[r²SCAN] Co3 Ir3 Rh3 Ta2 V1 (P-1, No. 2): transverse speed of sound in a polycrystal = 3.389 km/s, elastic Debye temperature = 471.8 K
[r²SCAN] SrCo3Rh2P2 (Cm): transverse speed of sound in a polycrystal = 3.128 km/s, elastic Debye temperature = 427.6 K
[PET-MAD-S 1.6 (machine-learned potential)] Hf1 Re8 Zr3 (P3m1, No. 156): transverse speed of sound in a polycrystal = 1.393 km/s, elastic Debye temperature = 181.4 K
[SevenNet-l3i5+D3(BJ) (machine-learned potential)] As4 Co1 Ir3 Ti4 (P-43m, No. 215): transverse speed of sound in a polycrystal = 1.853 km/s, elastic Debye temperature = 244.4 K
[PET-OMat-S (machine-learned potential)] Al3 Ga2 In1 N12 Sc6 (P-1, No. 2): transverse speed of sound in a polycrystal = 4.747 km/s, elastic Debye temperature = 714.8 K
[SevenNet-l3i5 (machine-learned potential)] Ni2 S1 Se2 Sn1 (C2/m, No. 12): transverse speed of sound in a polycrystal = 1.595 km/s, elastic Debye temperature = 198.1 K
[PET-OMat-S (machine-learned potential)] Ag1 Cu3 P4 Se4 (Pm, No. 6): transverse speed of sound in a polycrystal = 2.134 km/s, elastic Debye temperature = 260.1 K
[PET-OMAD-S (machine-learned potential)] Nb1 Ta1 W4 (P-1, No. 2): transverse speed of sound in a polycrystal = 2.312 km/s, elastic Debye temperature = 304.9 K
[PET-OMat-S (machine-learned potential)] Al2 Cu2 Ga1 Ni1 Sc2 Zr1 (Amm2, No. 38) (remark: doubtful: it relaxed to a cell whose proportions differ from the given one's by over 8%): transverse speed of sound in a polycrystal = 2.860 km/s, elastic Debye temperature = 374.8 K
[r²SCAN] Hf3TiS8 (R-3m): transverse speed of sound in a polycrystal = 2.550 km/s, elastic Debye temperature = 299.1 K
[GGA-PBEsol] Al5 O36 Sc3 Y16 (P1, No. 1): transverse speed of sound in a polycrystal = 3.594 km/s, elastic Debye temperature = 498.4 K
[SevenNet-0 (machine-learned potential)] Ag1 Bi1 Cu1 O4 (P-1, No. 2): transverse speed of sound in a polycrystal = 2.049 km/s, elastic Debye temperature = 293.8 K